Hg<sub>2</sub>Se<sub>3</sub>Te<sub>2</sub>Zn<sub>3</sub> [R3m] by M06 -> computed smallest direct gap 0.627 eV
C<sub>7</sub>H<sub>5</sub>Br<sub>2</sub>NO<sub>2</sub> [P-1], ε = -3% along [001], all other strain components zero by rVV10 -> computed smallest direct gap 2.648 eV
Ag<sub>2</sub>GeSSe<sub>2</sub> [Cmc2<sub>1</sub>], under biaxial strain of +2.4% in the (001) plane by HSE06 hybrid DFT -> computed smallest direct gap 1.483 eV, energy relative to the unstrained cell 6.472 meV/atom, mean in-plane stress, positive in tension 1.595 GPa
C<sub>9</sub>H<sub>5</sub>N [P-1], +1.5% biaxial (001) strain at constant perpendicular cell length by r2SCANh (remark: doubtful: a control may not isolate what it is meant to, or may not be quite as described) -> computed smallest direct gap 3.780 eV
LiTaO3 [Pm-3m] by B3LYP -> computed smallest direct gap 4.921 eV, shear modulus (Hill average) 110.8 GPa, Young's modulus (Hill average) 282.2 GPa, elastic constant C11 468.3 GPa, elastic constant C12 78.14 GPa, elastic constant C44 74.38 GPa [expt.: LiTaO3 (R3c): smallest direct gap 4.9 eV (298 K), Young's modulus 200 GPa (approximate value); LiTaO3 (trigonal, R3c): shear modulus 92.02 GPa (298 K, Hill average of measured adiabatic single-crystal elastic constants)]
In<sub>5</sub>LiS<sub>4</sub>Se<sub>4</sub> [P-42m], [110] axis strained uniaxially by +1% by r2SCAN meta-GGA -> computed smallest direct gap 1.570 eV
AgC<sub>2</sub>K [P4<sub>2</sub>/mmc] by DD-PBE0 -> computed smallest direct gap 4.500 eV
AsBaO<sub>8</sub>PSr<sub>2</sub> [R3m] by HSE06 hybrid DFT -> computed smallest direct gap 6.417 eV, median energy of the optical transitions 13.01 eV
Be4Zn2Se5Te [P3m1], -0.5% biaxial strain in the (0001) plane by HSE06 hybrid DFT -> computed smallest direct gap 2.864 eV, energy relative to the unstrained cell 0.591 meV/atom, mean in-plane stress, positive in tension -0.782 GPa
AgCsNa<sub>2</sub>O<sub>2</sub> [I4/mmm] by r2SCANh -> computed smallest direct gap 3.397 eV
As<sub>3</sub>Ga<sub>3</sub>InSb [P1], keeping the InAl<sub>3</sub>SbAs<sub>3</sub> lattice by HSE06 hybrid DFT -> computed smallest direct gap 0.616 eV
O<sub>4</sub>Rb<sub>3</sub>Tc [I-42m], [100] axis strained uniaxially by +1% by HLE17 -> computed smallest direct gap 1.188 eV
Mg2Pb3Se3S2 [Imm2], +1.5% uniaxial strain along [100] by r2SCAN meta-GGA -> computed smallest direct gap 1.302 eV
C<sub>10</sub>H<sub>6</sub>Cl<sub>2</sub>N<sub>2</sub>S<sub>2</sub> [P-1], P = 2 GPa by DD-RSH-CAM -> computed smallest direct gap 4.435 eV
Cd<sub>4</sub>SSe<sub>3</sub> [Pmm2] by GGA-PBEsol -> computed smallest direct gap 0.560 eV
vacancy-ordered double perovskite Br<sub>6</sub>Rb<sub>2</sub>Se, [111] axis strained uniaxially by +2.4% by DD-r2SCANH -> computed smallest direct gap 3.653 eV
Bi<sub>2</sub>O<sub>6</sub>Sr [P-31m] by SCAN -> computed smallest direct gap 2.113 eV
N<sub>4</sub>PScZn<sub>2</sub> [I-4] by RS-DDH -> computed smallest direct gap 4.552 eV
BaPb4Te5 [Immm] by sX-LDA -> computed smallest direct gap 1.465 eV
monoclinic AlNbO<sub>4</sub>, [010] axis strained uniaxially by +1.5% by HSE06 hybrid DFT -> computed smallest direct gap 5.424 eV, energy relative to the unstrained cell 2.309 meV/atom, uniaxial stress, positive in tension 4.215 GPa
MgCu2SiSe4 [Pmn21], +1% uniaxial strain along [010] by HSE06 hybrid DFT -> computed smallest direct gap 2.133 eV
La<sub>2</sub>O<sub>5</sub>Si [C2/c], +3% biaxial (001) strain at constant perpendicular cell length by HSE06 hybrid DFT -> computed smallest direct gap 5.490 eV
AgCdCuGeSe<sub>2</sub>Te<sub>2</sub> [P1], [010] axis strained uniaxially by -1% by DFT-LDA (remark: doubtful: the gap is so narrow that the bands may be crossed or inverted) -> computed smallest direct gap 0.048 eV
F<sub>5</sub>H<sub>2</sub>NTe [P2<sub>1</sub>] by QSGW -> computed smallest direct gap 7.893 eV